1. film of cubic CdSe(110) on bixbyite Dy2O3(110): r2SCAN+rVV10 with HSE06 band edges (remark: 4f levels left out) VBO (film − the substrate) 1.10 eV, CBO (film − the substrate) -3.00 eV
2. film of cubic AgSbF6(100) on hexagonal AlN(10-10): r2SCAN+rVV10 with HSE06 band edges VBO (film − the substrate) -2.25 eV, CBO (film − the substrate) -4.55 eV
3. Pnma TiSi(001) on Pna21 ZnGeN2(100): r2SCAN+rVV10 (remark: this method failed a lab check: work of separation) work of separation per unit area 2.41 J m⁻²
4. LaTe deposited on 4H-SiC(000-1): r2SCAN with HSE06 band edges (remark: this method failed its lab check) electron barrier height 2.62 eV, hole barrier height 0.52 eV